First-principles data

Compound  Case  Method  Average of the Ge–O(alcohol) bond lengths [angstrom]  Average Ge–O bond distance for coordinated carboxy groups [angstrom]  no. of H-bonds donated to outer H₂O  Number of H-bonds accepted from outer-shell waters
aqueous [Ge(C6H5O7)]⁻  trigonal pyramidal, singlet, ligand bound by 1 alcohol O and 2 carboxyl O, protonated at carboxyl O; ligand, in any protonation state: citrate  B3LYP-D4/C-PCM with 12 explicit outer waters  1.917  2.008  0.00  9